Computed values

Within r2SCAN, AcN (P63mc) is found to have a formation energy of -1.29 eV atom⁻¹.

Within PBEsol, orthorhombic Rh2As (Pnma) is found to have a formation energy of -0.40 eV atom⁻¹.

Ti4ON (P2/m) was studied in r2SCAN, where its formation energy equals -1.71 eV atom⁻¹.

Within r2SCAN+rVV10, As5Se8 (F-43m) is found to have a formation energy of -0.04 eV atom⁻¹.

Within r2SCAN, chalcopyrite MgGeAs2 is found to have a formation energy of -0.36 eV atom⁻¹.

Within r2SCAN, orthorhombic Ta2Pd (Fmmm) is found to have a formation energy of -0.23 eV atom⁻¹.

Within r2SCAN, monoclinic Pd5Au2 (C2/m) is found to have a formation energy of -0.06 eV atom⁻¹.

rhombohedral ScNbPd2Sn2 (R3m) was studied in r2SCAN, where its formation energy equals -0.66 eV atom⁻¹.